| compound | case | method | remark | result |
|---|---|---|---|---|
| MgCp2 adsorbed on amorphous SiO2 with 4.1 OH per nm² | non-dissociative adsorption, θ = 0.69 nm⁻² | HSE06-D3//r2SCAN+rVV10 | the same calculation in r2SCAN+rVV10 missed its lab check; partly dissociated, with a bond stretched by over 18%; one small patch, and a learned potential made the glass; the surface is metastable, as it has a lower form | adsorption energy (negative if bound) -0.98 eV |
| CH3Cl adsorbate on Rh(211) | - | r2SCAN+rVV10//rev-vdW-DF2 | the same calculation in rev-vdW-DF2 missed its lab check; the slab's lower magnetic state isn't used | adsorption energy (negative if bound) -1.05 eV; formation energy (against CH4(g), HCl(g) and H2(g)) -0.11 eV |
| SiPh(OMe)3 adsorbed on Si(100)-(2×1), with one Cl on each dimer atom | non-dissociative adsorption, θ = 0.42 nm⁻² | HSE06-D3//r2SCAN+rVV10 | not checked against measurements | adsorption energy (negative if bound) -0.62 eV |
| WCl5 precursor or reactant on an unpassivated α-Al2O3(0001) surface | non-dissociative adsorption, θ = 0.73 nm⁻² | rev-vdW-DF2//r2SCAN+rVV10 | not checked against measurements; at best metastable, as a reacted form is lower in r2SCAN+rVV10; a bond of the surface opens | adsorption energy (negative if bound) -2.93 eV |
| CH3C(CH3)C(CH3)CH3 surface species on a RuAl(100) slab with aluminum termination | - | rev-vdW-DF2 | this method missed its lab check | adsorption energy (negative if bound) -0.64 eV; formation energy (against CH4(g) and H2(g)) 3.84 eV |
| MoI4* on tetragonal MoSi2(110) (Mo/Si termination) | - | optB88-vdW//rev-vdW-DF2 | the same calculation in rev-vdW-DF2 missed its lab check | adsorption energy (negative if bound) -5.90 eV; formation energy (against Mo(s), HI(g) and H2(g)) -7.17 eV |
| Zr(NEtMe)4 adsorbed on β-Si3N4(0001) with 6.0 F and 6.0 NH per nm² | non-dissociative adsorption, θ = 0.67 nm⁻² | RPBE-D3//r2SCAN+rVV10 | not checked against measurements | adsorption energy (negative if bound) -0.72 eV |
| clean anatase TiO2(101) with adsorbed NH | non-dissociative adsorption, θ = 0.86 nm⁻² | HSE06-D3//r2SCAN+rVV10 | not checked against measurements; a bond of the surface opens | adsorption energy (negative if bound) -1.92 eV |
| SiMe4 adsorbed on AlN(0001), with NH2 on three in four of the top Al atoms and NH3 on the rest | non-dissociative adsorption, θ = 1.00 nm⁻² | RPBE-D3//r2SCAN+rVV10 | not checked against measurements; the slab has an unscreened polarization field | adsorption energy (negative if bound) -0.42 eV |
| SiH3I adsorbed on Si-terminated TaSi2(10-12) | - | optB88-vdW//rev-vdW-DF2 | the same calculation in rev-vdW-DF2 missed its lab check | adsorption energy (negative if bound) -0.44 eV; formation energy (against SiH4(g), HI(g) and H2(g)) -1.11 eV |
| Mo((CH3)3CN)2Cl2 adsorbed on Mo(110) precovered with 6.8 N per nm² | A = 1.75 nm² | rev-vdW-DF2 | this method missed its lab check on clean surfaces; the surface itself rearranges; the layer rearranges into a higher form than its reference, and a lower one may exist; it may split as it lands | adsorption energy (negative if bound) -3.33 eV |
| SiH(NMe2)3 adsorbed on bare Ni(111) | non-dissociative adsorption, θ = 1.20 nm⁻² | r2SCAN+rVV10 | this method missed its lab check; at best metastable, as a reacted form is lower in r2SCAN+rVV10 | adsorption energy (negative if bound) -1.43 eV |
| C2H2 adsorbate on a hydroxylated monoclinic ZrO2(-111) surface with a bridging OH coverage of 4.5 per nm² | non-dissociative adsorption, θ = 0.75 nm⁻² | RPBE-D3//r2SCAN+rVV10 | not checked against measurements; a bond of the surface opens | adsorption energy (negative if bound) -0.42 eV |
| Hf(NEtMe)4 adsorbed on fluorinated monoclinic HfO2(-111), with 18.3 F per nm² | non-dissociative adsorption, θ = 0.76 nm⁻² | rev-vdW-DF2//r2SCAN+rVV10 | not checked against measurements; the surface is metastable, as it has a lower form; a bond of the surface opens | adsorption energy (negative if bound) -1.66 eV |
| CH2CO adsorbed on Co(0001) | - | r2SCAN+rVV10//rev-vdW-DF2 | the same calculation in rev-vdW-DF2 missed its lab check | adsorption energy (negative if bound) -1.46 eV; formation energy (against CH4(g), H2O(g) and H2(g)) 2.83 eV |
| CoCp2 adsorbed on TiN(111), with a full layer of NH in the places of the next N | non-dissociative adsorption, θ = 1.08 nm⁻² | r2SCAN+rVV10 | not checked against measurements; an idealized termination | adsorption energy (negative if bound) -0.60 eV |
| CH2ICHO adsorbate on Ru(0001) | - | optB88-vdW//rev-vdW-DF2 | the same calculation in rev-vdW-DF2 missed its lab check; some starts fell apart, so it may be short-lived | adsorption energy (negative if bound) -2.05 eV; formation energy (against H2O(g), CH4(g), HI(g) and H2(g)) 1.02 eV |
| CH3F adsorption complex on Si0.5Ge0.5(100)-(2x1) at an hydrogen coverage of one atom per dimer atom | non-dissociative adsorption, θ = 0.82 nm⁻² | r2SCAN+rVV10 | not checked against measurements; one random arrangement of the alloy | adsorption energy (negative if bound) -0.25 eV |
| Cl atom adsorbed on the Si-terminated (112) surface of tetragonal WSi2 | - | optB88-vdW//rev-vdW-DF2 | the same calculation in rev-vdW-DF2 missed its lab check | adsorption energy (negative if bound) -3.80 eV; formation energy (against HCl(g) and H2(g)) -1.60 eV |
| Al(CH3)3 adsorbed on the Al/Ni-terminated NiAl(110) surface | - | RPBE//rev-vdW-DF2 | the same calculation in rev-vdW-DF2 missed its lab check | adsorption energy (negative if bound) 0.05 eV; formation energy (against Al(s), CH4(g) and H2(g)) 2.15 eV |